Calculated properties

We ran LAK on r2SCAN geometries on an H atom (neighbours Zn at 1.72 Å (which has 3 O), Zn at 1.81 Å (4 O); nearest O at 2.46 and 2.49 Å; H at 2.21 Å) with the most spin in its sphere at an O vacancy holding two H (charge +1; as two H on metals; the missing O was bonded to 1 Ga and 3 Zn; nearest metals Zn at 1.8 Å, Zn at 1.9 Å, Zn at 2.6 Å, Ga at 3.1 Å and In at 3.4 Å) in amorphous InGaZnO4 (remark: a learned potential made the glass; the structure isn't a minimum in HSE06; this form is never the stable one in HSE06) and found that its one-third of the trace of the ¹H hyperfine tensor is 705 MHz, its ¹H HFCC (smallest-magnitude principal component) is 704 MHz, its second-strongest principal hyperfine coupling to the hydrogen-1 nucleus is 706 MHz and its ¹H hyperfine coupling tensor principal component (largest in magnitude) is 707 MHz.

We ran DFT-r2SCAN on an H atom (neighbours Zn at 1.66 Å (which has 3 O), Ga at 1.69 Å (3 O); nearest O at 2.58 and 2.79 Å) at an O vacancy holding one H (charge 0; as H on metal; the missing O was bonded to 2 Ga and 1 Zn; nearest metals Ga at 1.7 Å, Ga at 1.8 Å, Zn at 2.0 Å, Ga at 3.5 Å and Zn at 3.6 Å) in amorphous In-Ga-Zn-O (In:Ga:Zn = 1:3:2) (remark: not checked against measurements; a learned potential made the glass; this form is never the stable one in HSE06) and found that its one-third of the trace of the ¹H hyperfine tensor is 205 MHz, its ¹H HFCC (smallest-magnitude principal component) is 202 MHz, its second-strongest principal hyperfine coupling to the hydrogen-1 nucleus is 204 MHz and its ¹H hyperfine coupling tensor principal component (largest in magnitude) is 210 MHz.